Computed values

crystal  case  functional  remark  binding energy of occupied level 13 (counted from the highest, with levels of like energy grouped) [eV]  binding energy of occupied level 14 (counted from the highest, with levels of like energy grouped) [eV]  binding energy of occupied level 15 (counted from the highest, with levels of like energy grouped) [eV]  binding energy of occupied level 16 (counted from the highest, with levels of like energy grouped) [eV]  binding energy of occupied level 17 (counted from the highest, with levels of like energy grouped) [eV]  binding energy of occupied level 18 (counted from the highest, with levels of like energy grouped) [eV]
gaseous Mo(CO)5(PF3)  name: pentacarbonyl(trifluorophosphine)molybdenum  G0W0@ωB97X-D3(BJ)//ωB97X-D3(BJ)  not checked against measurements  19.1  19.3  19.5  22.6  34.9  38.3